Calculated properties

Q: What does PBEsol + non-self-consistent spin-orbit coupling on rescaled r²SCAN geometries give for tantalum arsenide (TaAs) (I41md) (remark: not checked against measurements)?
A: The bulk ballistic G/A along [100] (T = 300 K) is 0.0330 ×10¹⁵ S/m².

Q: What does PBEsol + non-self-consistent spin-orbit coupling on rescaled r²SCAN geometries give for RuAl (Pm-3m) (remark: not checked against measurements)?
A: The bulk ballistic G/A along [001] (T = 300 K) is 1.26 ×10¹⁵ S/m².

Q: What does RPBE on rescaled r²SCAN geometries give for W (Im-3m) (remark: not checked against measurements)?
A: The bulk ballistic G/A along [100] (T = 300 K) is 0.901 ×10¹⁵ S/m².

Task: estimate the PBEsol + non-self-consistent spin-orbit coupling on rescaled r²SCAN geometries result for tantalum phosphide (TaP) (I41md) (remark: not checked against measurements).
Answer: bulk ballistic G/A along [001] (T = 300 K) 0.0190 ×10¹⁵ S/m²

Task: estimate the PBEsol + non-self-consistent spin-orbit coupling on rescaled r²SCAN geometries result for tantalum nitride (TaN) (P-6m2) (remark: not checked against measurements).
Answer: bulk ballistic G/A along [0001] (T = 300 K) 0.0149 ×10¹⁵ S/m²

Task: estimate the RPBE on rescaled r²SCAN geometries result for Ir (Fm-3m) (remark: not checked against measurements).
Answer: bulk ballistic G/A along [110] (T = 300 K) 1.99 ×10¹⁵ S/m²

Q: What does RPBE on rescaled r²SCAN geometries give for niobium arsenide (NbAs) (I41md) (remark: not checked against measurements)?
A: The bulk ballistic G/A along [100] (T = 300 K) is 0.0535 ×10¹⁵ S/m².

Q: What does PBEsol on rescaled r²SCAN geometries give for Cu (Fm-3m) (remark: not checked against measurements)?
A: The bulk ballistic G/A along [111] (T = 300 K) is 1.12 ×10¹⁵ S/m².